Simulation summary

formula & space group & case & method & remark & result \\
\hline
monoclinic C$_{12}$H$_{28}$NiP$_{2}$Se$_{4}$ & P2$_{1}$/c & at 3 GPa & r2SCAN+rVV10 & doubtful & hole mass (harmonic mean over directions) 7.270 m_e \\
PtPdCo3 & Imm2 & - & MACE-MPA-0 (machine-learned potential) & - & shear modulus (Hill average) 80.68 GPa; Young's modulus (Hill average) 213.3 GPa; Poisson's ratio (Hill average) 0.322; longitudinal speed of sound in a polycrystal 5.023 km/s; transverse speed of sound in a polycrystal 2.575 km/s; elastic Debye temperature 364.7 K \\